Simulation summary

With GGA-PBEsol, we obtain for a neutral O self-interstitial (O_{i}) in lithium manganese(III) oxide (space group Fddd) (32-atom cell) a total spin moment ms of the cell of 0.000 μB and a largest atomic spin magnetic moment of 3.152 μB. Calculations on a neutral O interstitial in BaYCu2Ge2 (space group P-3m1) (24-atom cell, from the pure elements) with MACE-MPA-0 (machine-learned potential) yield a ΔEf of -3.4 eV.